Experimentally, Al3ScC3 (P63/mmc) has a = 3.355, c = 16.776 Å. GGA-PBEsol predicts that Al₃ScC₃ (space group No. 194) has an a-axis lattice constant of 3.345 Å, a unit cell dimension c of 16.64 Å, a D_calc of 3.335 g/cc and a mean distance to the closest neighbouring atom of 2.060 Å.
GGA-PBEsol gives NiPdGe₂ (space group No. 31) (+2.4% uniaxial strain along [010]) an a-axis lattice constant of 3.459 Å, a lattice parameter b of 5.669 Å, a unit cell dimension c of 5.961 Å, a D_calc of 8.818 g/cc, a mean distance to the closest neighbouring atom of 2.408 Å and a min. Ge–1NN distance of 2.407 Å.
GGA-PBE gives GaAuSeTe (space group No. 156) (at 2 GPa) an a-axis lattice constant of 4.316 Å, a unit cell dimension c of 6.922 Å, a D_calc of 7.039 g/cc and a mean distance to the closest neighbouring atom of 2.525 Å.
GGA-PBE predicts that AlInNSb (space group No. 160) (-1.5% uniaxial strain along [1-100]) has an a-axis lattice constant of 3.903 Å, a unit cell dimension c of 19.94 Å, a D_calc of 5.191 g/cc, a mean distance to the closest neighbouring atom of 2.168 Å, a min. N–1NN distance of 1.866 Å and a longest N bond length in the first coordination shell of 1.866 Å.